Calculated properties

At the r²SCAN level, HfFe₂Ge [Fm3̄m] shows a largest local moment of 0.29 Bohr magnetons, a magnetization of 0.00 T and an energy of the lowest non-ferromagnetic order relative to the ferromagnetic state of -158 meV per magnetic atom.
According to HSE, Tl₂Fe₂O₃(OH)₄·H₂O [P1] has a Heyd–Scuseria–Ernzerhof (HSE06) energy gap Eg of 1.78 eV.